{"compound": "NiSi", "system": "slab model of the (001) surface, slab thickness of about 9 Å", "method": "DFT-PBEsol", "work function [eV]": 4.80}
{"compound": "(11-20)-oriented ordered AlP0.5As0.5 surface", "space_group": "P3m1", "system": "film thickness 5.9 Å", "method": "vdW-DF-C09", "calculated band gap [eV]": 1.08}
{"compound": "Hf3TaNb2N6", "space_group": "P3m1", "system": "neutral vacant Nb site (VNb) (site 2 of 2), relative to the pure elements, supercell of 48 atoms", "method": "DFT (r2SCAN)", "remark": "doubtful: it includes the strain energy of another functional's geometry", "defect formation energy [eV]": 1.80}
{"compound": "cubic TaC", "system": "O substituting for C (OC), sublattice concentration 1/16", "method": "DFT-PBE", "density of states within about 0.4 eV of the Fermi level [states/eV per atom]": 0.295}